Simulation summary

ordered MoS0.5Se0.5Te (space group P3m1, No. 156)
functional: PET-OMAD-S (machine-learned potential)
remark: doubtful: it includes the strain energy of another functional's geometry
formation energy from the elements: -0.50 eV atom⁻¹

Ga2AlAs2Sb (space group Imm2, No. 44)
functional: LDA
formation energy from the elements: -0.27 eV atom⁻¹

In3PAs2 (space group I-4m2, No. 119)
functional: SevenNet-l3i5 (machine-learned potential)
formation energy from the elements: -0.23 eV atom⁻¹

Pb3SeTe2 (space group P3m1, No. 156)
functional: r²SCAN
formation energy from the elements: -0.38 eV atom⁻¹

AlVSe4, nanosheet
functional: SevenNet-0 (machine-learned potential)
formation energy from the elements: -0.68 eV atom⁻¹

ordered In0.5Al0.5P0.25Sb0.75 (space group P3m1, No. 156)
functional: GGA-PBEsol
formation energy from the elements: -0.11 eV atom⁻¹

TlBiS2 (space group P63/mmc, No. 194)
functional: SevenNet-0 (machine-learned potential)
formation energy from the elements: -0.43 eV atom⁻¹

AsSbSeTe2 (space group P21/m, No. 11)
functional: LDA
formation energy from the elements: -0.12 eV atom⁻¹

BaSrMgTeO6 (space group F-43m, No. 216)
functional: GGA-PBEsol
remark: doubtful: it includes the strain energy of another functional's geometry
formation energy from the elements: -2.19 eV atom⁻¹

SnTa4C3Ge2 (space group P3m1, No. 156)
functional: PET-MAD-S 1.6 (machine-learned potential)
remark: doubtful: it relaxed to a cell whose proportions differ from the given one's by over 8%
formation energy from the elements: 0.26 eV atom⁻¹

AlTaCSi (space group R3m, No. 160)
functional: SCAN
remark: doubtful: it includes the strain energy of another functional's geometry
formation energy from the elements: -0.19 eV atom⁻¹

InB5N6 (space group Amm2, No. 38)
functional: PET-OMat-S (machine-learned potential)
remark: doubtful: it includes the strain energy of another functional's geometry
formation energy from the elements: -0.56 eV atom⁻¹

W3NbSe5Te3 (space group P3m1, No. 156)
functional: rev-vdW-DF2
formation energy from the elements: -0.42 eV atom⁻¹

Li2AgTl (space group Fm-3m, No. 225)
functional: r²SCAN
formation energy from the elements: -0.22 eV atom⁻¹

Si4C3Ge (space group R3m, No. 160)
functional: rev-vdW-DF2
formation energy from the elements: 0.03 eV atom⁻¹

Ga4Se3S (space group P3m1)
functional: LDA
remark: doubtful: it includes the strain energy of another functional's geometry
formation energy from the elements: -0.58 eV atom⁻¹